First-principles data

At the DFT-PBEsol level, Ta4Mo5 (I4/mmm) shows a density of states within about 0.2 eV of the Fermi level of 0.594 states/eV per atom, a shear modulus (Hill average) of 101.5 GPa, a Young's modulus (Hill average) of 267.8 GPa, an elastic constant C11 of 410.6 GPa, an elastic constant C12 of 171.3 GPa and an elastic constant C13 of 158.7 GPa. According to SG4, Pd5AgZn4 (No. 123) has a density of states within about 0.2 eV of the Fermi level of 0.244 states/eV per atom. At the LAK level, N(O) (6-fold site) in Rb2LaNb2O7Cl (No. 123) (x_N = 14.3%) (remark: doubtful: the cell's symmetry or starting geometry may have kept it from a lower structure) shows a calculated gap between filled and empty levels of 0.000 eV. At the r²SCAN+rVV10 level, Nb(Pt) (site 1 of 2) in VPt3S8 (No. 164) (1 out of 9) shows a density of states within about 0.4 eV of the Fermi level of 0.328 states/eV per atom and a largest spin moment on one atom of 1.332 μB. At the DFT-r2SCAN level, Nb3V3C4 (No. 38) shows a density of 7.345 g/cm³, a mean distance to the nearest neighbour of 2.239 Å, a lattice constant a of 3.033 Å, a lattice constant b of 8.498 Å, a lattice constant c of 8.414 Å and a mean distance from Nb to its 4 nearest neighbours of 2.304 Å. At the DFT-PBEsol level, Cs2NaFeCl6 double perovskite shows a net magnetic moment of 0.50 μB/atom. According to DFT-PBEsol, Al(Ge)⁰ in LaAlGe (No. 194) (48-atom cell, μi = μi(pure element)) has a formation energy of 0.67 eV. According to DFT-HSE06, Rh2Ir5Pt (No. 21) has a volume of 14.0 Å³/atom. According to vdW-DF2, Ca(Na) in Fr2NaRhF6 (No. 225) (1 out of 4) has a calculated widest gap near the Fermi level of 1.008 eV and a calculated gap between filled and empty levels of 0.000 eV. At the optB88-vdW level, Hf2SnSe6 (No. 12) shows a density of states within about 0.2 eV of the Fermi level of 0.085 states/eV per atom. According to HSEsol, the (010) surface of Ba2InPbP (P21/m) (9.5 Å film) has a calculated band gap of 0.27 eV. According to DFT-r2SCAN, TaAl7 (No. 225) has a density of states within about 0.4 eV of the Fermi level of 0.584 states/eV per atom.